- Pt3CuGe6 (R-3m), under uniaxial strain of +3% in the [0001] direction: r2SCAN avg. transverse strain ε_T -0.987 %